Crystal & Symmetry & Case & experiment & Theory & Remark & Result \\
\hline
tetragonal Mo1 Ti1 Zr1 & I4mm, #107 & (001) facet, slab: large & - & the study of adsorption in BEEF-vdW (on RPBE's structures) & - & BEEF-vdW ensemble spread of the H* binding energy 0.05 eV \\
rutile-type silica & - & (310) facet & SiO2 (amorphous): mean surface energy = 0.27 J/m² (surface enthalpy) & r2SCAN & - & surface energy γ 1.7 J/m2 \\
cubic Hg12 Li1 & Im-3, #204 & - & - & r2SCAN+rVV10 & - & area fraction of {100} facets in the Wulff shape 0.0 % \\
orthorhombic Er1 Ge1 Mn1 & Pnma, #62 & (101) facet & - & r2SCAN & on (101), with the saddle 0.45 eV below the gas & NH3 dissociation barrier starting from the gas-phase molecule at the r2SCAN level 0.00 eV \\
rhombohedral Li2 Ni3 Sb2 & R3m, #160 & - & - & r2SCAN+rVV10 & - & modulus of elasticity in shear 43 GPa; Young's modulus of elasticity 113 GPa \\
monoclinic Cu2 Ge1 S2 Te2 Zn1 & C2, #5 & - & - & the study of doping limits (r2SCAN+rVV10, against HSE06's band edges) & - & E_C − E_F at the n-type doping limit 0.72 eV; VBM-referenced Fermi energy at the hole-doping limit -0.11 eV; min(n-type doping limit below CBM, p-type doping limit above VBM) -0.11 eV \\
orthorhombic Ba2 Co1 F6 & Cmce, #64 & - & - & r2SCAN & - & magnetization M 0.0 μ_B/atom \\
SiAs4Se8 & F-43m & - & - & a fit to the RPA's screening (on r2SCAN's bands) & - & inverse range of the dielectric screening 1.19 Å⁻¹ \\
tetragonal K3Ta(O2)4 (potassium tetraperoxotantalate) & I-42m, #121 & - & - & HSE06 & - & calculated band gap 5.5 eV \\
cubic HfB12 (hafnium dodecaboride) & Fm-3m, #225 & (211) facet & - & r2SCAN+rVV10 & - & surface energy γ 3.2 J/m2 \\
tetragonal Cu2 Rh1 Zr1 & I4/mmm, #139 & (213) facet & - & r2SCAN+rVV10 & - & work function 4.0 eV \\
monoclinic Ag1 Cd2 Ga1 S4 & P2, #3 & - & - & r2SCAN & - & formation energy from the elements -0.7 eV/atom \\
marcasite-type nickel diselenide & - & (010) facet & - & RPBE & on (010), C next to Ni, H to Se & E_ads(dissociated CH4, adjacent fragments, RPBE) 2.06 eV \\
Y2IrGe & P21/m & (100) surface & - & r2SCAN & - & surface energy γ 1.2 J/m2 \\
hexagonal La5 Si3 & P63/mcm, #193 & - & La5 Si3 (I4/mcm): density = 5.828 g/cm³ (X-ray) & LDA & - & theoretical density 5.85 g/cc; formation energy ΔE_cp relative to the most competing phases 99 meV per atom; N(E_F) 1.67 per eV per atom \\
AlSbI6 & C2/m & - & - & r2SCAN+rVV10 & - & B_0 9 GPa \\
tetragonal Mn1 Ni2 & I41/amd, #141 & - & - & r2SCAN & - & energy lowering from the most stable collinear to a non-collinear spin structure 4.8 meV per magnetic atom; non-collinear energy gain ΔE at fixed cell and atomic positions 3.3 meV per magnetic atom; noncoplanar energy gain ΔE vs. the lowest collinear or coplanar spin arrangement 0.0 meV per magnetic atom; energy gain ΔE of the lowest spin order identified, collinear or noncollinear, vs. the candidate's own order 4.8 meV per magnetic atom; angle between moments on the nearest non-collinearly aligned neighbours 119 °; resultant moment per magnetic site with spin orientations relaxed 0.88 μ_B \\
ternary skutterudite Rh2Ge3Se3 & R-3 & - & - & r2SCAN+rVV10 & - & magnetization M 0.0 μ_B/atom \\
trigonal Ge2 Mn13 & P-3m1, #164 & - & - & r2SCAN & - & maximum local magnetic moment 3.77 μ_B; spontaneous magnetization 0.00 T; absolute value of the spin polarization at E_F 0.00 % \\
Ti2MnPdSb2 & R3m & - & - & r2SCAN & - & modulus of elasticity in shear 51 GPa; Young's modulus of elasticity 132 GPa \\
tetragonal Cd2 Hg2 Mg1 Te5 & I-4m2, #119 & point defect Br_i & - & r2SCAN+rVV10 & - & partial atomic volume of a single added Br atom 27.3 Å^3; change in total magnetic moment of the cell on adding one Br atom 0.00 μ_B \\
tetragonal Cu1 F4 Hg1 & I4/mcm, #140 & - & - & r2SCAN & - & maximum local magnetic moment 0.75 μ_B; spontaneous magnetization 0.00 T; magnetic energy difference ΔE = E_other − E_FM (lowest-energy other order) -1 meV per magnetic atom \\
orthorhombic F4 Sm1 Tl1 & Pnma, #62 & - & - & r2SCAN & - & theoretical density 7.60 g/cc; formation energy ΔE_cp relative to the most competing phases -1 meV per atom \\
monoclinic Bi2 Ga1 O5 & C2/c, #15 & (11-1) facet & - & r2SCAN & - & surface energy γ 0.6 J/m2 \\